RPBE on rescaled r2SCAN geometries gives a free-standing 2.96 nm thick (101) film of Pt2Si in No. 139 (slab of 27 atomic planes cleaved to leave Pt 0.82 Å above the underlying Si plane on each face, conduction along [010] at 300 K) (remark: not checked against measurements) a conductance per unit width in the ballistic limit of 15.4 G₀/nm, a ballistic conductance per unit area of 0.397 ×10¹⁵ S/m², a ballistic conductance per area normalized to the bulk value of 0.813 and a conductivity relative to bulk at the same constant relaxation time of 0.636.

DD-PBE0 on HSE06 geometries predicts that a complex of substitutional Al on the B site and substitutional O on the N site in hexagonal BN (at the measured lattice, charge 0, spin 1/2, about Cs symmetry, nucleus: O with 2 B at 1.43 Å and 1 Al at 1.88 Å, part of the defect, 3.26 Å from the atom with the most spin) has an isotropic part of the ¹⁷O hyperfine tensor of -56.4 MHz, an axial component of the ¹⁷O hyperfine tensor, (A∥ − A_iso)/2 of -6.91 MHz, a ¹⁷O quadrupolar coupling constant CQ of -5.33 MHz and an integrated spin magnetization in the atom's Voronoi volume of 0.056 electrons.